Simulation summary

crystal & case & theory & remark & mean initial-state O 1s core-level shift (CLS) in binding energy vs. the same atoms without the defect [eV] \\
\hline
amorphous InGaZnO4 of low density (4.75 g/cm³) & 9 non-hydroxyl O atoms (those within 4 Å of the defect) at interstitial H (charge -1; as a hydroxyl; nearest metals Zn at 2.6 Å, Zn at 2.6 Å, In at 2.7 Å, Ga at 2.8 Å and Ga at 3.1 Å) & r2SCAN & not checked against measurements; a learned potential made the glass; metals trap two of the electrons, and in HSE06 such forms are almost never as stable as charge +1; without the cell's charged background, about 0.2 eV higher per unit of positive charge & -0.18 \\